* Sr2Pd3CuSb4 (P-4m2, tetragonal): DFT (r2SCAN) permittivity at 633 nm (ε1) -4.7, permittivity at 633 nm (ε2) 6.6
* PtTe5 (C2/m): r2SCAN+rVV10 permittivity at 633 nm (ε1) -21, permittivity at 633 nm (ε2) 17
* Ti2NH (P3m1): DFT (r2SCAN) permittivity at 633 nm (ε1) -2.8, permittivity at 633 nm (ε2) 22
* Pd4Pt3Zn2 (C2/m, monoclinic): DFT (r2SCAN) permittivity at 633 nm (ε1) -15, permittivity at 633 nm (ε2) 22
* Y2Ir5InB2 (P4/mbm, tetragonal): DFT (r2SCAN) permittivity at 633 nm (ε1) 6.7, permittivity at 633 nm (ε2) 22
* Hf (R-3m, rhombohedral): DFT (r2SCAN) permittivity at 633 nm (ε1) -0.31, permittivity at 633 nm (ε2) 21
* Sr3Zn3Al8 (Immm, orthorhombic): DFT (r2SCAN) permittivity at 633 nm (ε1) -6.0, permittivity at 633 nm (ε2) 29
* NiRh2Zn (I-4m2): DFT (r2SCAN) permittivity at 633 nm (ε1) -9.3, permittivity at 633 nm (ε2) 37
* Y2Au2Al (P4/mbm, tetragonal): DFT (r2SCAN) permittivity at 633 nm (ε1) -9.8, permittivity at 633 nm (ε2) 12
* HoZnIn (P6_3/mmc, hexagonal): DFT (r2SCAN) permittivity at 633 nm (ε1) -2.0, permittivity at 633 nm (ε2) 12
* RhPd2Cu (P4/mmm, tetragonal): DFT (r2SCAN) permittivity at 633 nm (ε1) -18, permittivity at 633 nm (ε2) 24
* Ho7Co6Sn23 (P-3m1, trigonal): DFT (r2SCAN) permittivity at 633 nm (ε1) 1.7, permittivity at 633 nm (ε2) 31
* Ca3N4 (C2/m, monoclinic): DFT (r2SCAN) permittivity at 633 nm (ε1) -2.6, permittivity at 633 nm (ε2) 2.1
* Nb3Mo2Ru (Cmmm, orthorhombic): DFT (r2SCAN) permittivity at 633 nm (ε1) -6.7, permittivity at 633 nm (ε2) 34
* NiRhIr2 (I-4m2): DFT (r2SCAN) permittivity at 633 nm (ε1) -25, permittivity at 633 nm (ε2) 43
* Sc3RuGa2 (P4/mmm, tetragonal): DFT (r2SCAN) permittivity at 633 nm (ε1) 5.0, permittivity at 633 nm (ε2) 29